Simulation summary

V(001)/P4mm-PbZr<sub>0.5</sub>Ti<sub>0.5</sub>O<sub>3</sub>(001)/V(001) junction in short circuit, 17 cation planes thick, ending in PbO, ordered alloy, bcc V strained to fit the film, single domain, planes counted from the interface that the polarization points away from / r2SCAN+rVV10 (remark: not checked against measurements; the electrode is strained by up to 5.3%; an interface reacted) / mean cation Bader charge in cation plane 1 0.43 e / mean cation Bader charge in cation plane 2 2.39 e / mean cation Bader charge in cation plane 3 1.40 e / mean cation Bader charge in cation plane 4 2.46 e / mean cation Bader charge in cation plane 5 1.40 e / mean cation Bader charge in cation plane 6 2.46 e
a shorted capacitor of polar (Pca21) HfO2 (001) between RhAl(110) electrodes, 8 cation planes thick, CsCl-type RhAl strained to fit the film, abrupt single-domain model, polarization counted from cubic fluorite, polarized from bottom to top, with one O moved from the film's outermost layer into the electrode at the top interface, one per 79 Å², neutral cell, planes counted from the interface that the polarization points away from / r2SCAN+rVV10 (remark: not checked against measurements; an electrode reconstructed) / mean cation Bader charge in cation plane 1 2.52 e / mean cation Bader charge in cation plane 2 2.65 e / mean cation Bader charge in cation plane 3 2.65 e / mean cation Bader charge in cation plane 4 2.65 e / mean cation Bader charge in cation plane 5 2.66 e / mean cation Bader charge in cation plane 6 2.66 e
zero-bias junction of FE Hf<sub>0.5</sub>Zr<sub>0.5</sub>O<sub>2</sub>(001) (Pca2_1) with Ta-terminated TaN(111) on both sides, 8 cation planes thick, ordered alloy, rock-salt TaN strained to fit the film, abrupt single-domain model, polarization counted from cubic fluorite, with 1/2 O removed and 1/2 F added for each outermost cation at its top interface, polarized away from the top interface, planes counted from the interface that the polarization points away from / r2SCAN+rVV10 (remark: not checked against measurements) / mean cation Bader charge in cation plane 1 2.35 e / mean cation Bader charge in cation plane 2 2.66 e / mean cation Bader charge in cation plane 3 2.67 e / mean cation Bader charge in cation plane 4 2.67 e / mean cation Bader charge in cation plane 5 2.67 e / mean cation Bader charge in cation plane 6 2.67 e
short-circuited TiN(111)/Al<sub>0.67</sub>Sc<sub>0.33</sub>N(0001)/TiN(111) capacitor with a wurtzite film and Ti-terminated electrodes, 8 cation planes thick, ordered alloy with zigzag chains of the rarer cation, rock-salt TiN strained to fit the film, abrupt single-domain model, polarized from bottom to top, with one N vacancy in the outermost layer at the bottom interface, one per 55 Å², neutral cell, planes counted from the interface that the polarization points away from / r2SCAN+rVV10 (remark: not checked against measurements; the electrode is strained by up to 5.6%) / mean cation Bader charge in cation plane 1 1.81 e / mean cation Bader charge in cation plane 2 2.22 e / mean cation Bader charge in cation plane 3 2.23 e / mean cation Bader charge in cation plane 4 2.23 e / mean cation Bader charge in cation plane 5 2.23 e / mean cation Bader charge in cation plane 6 2.23 e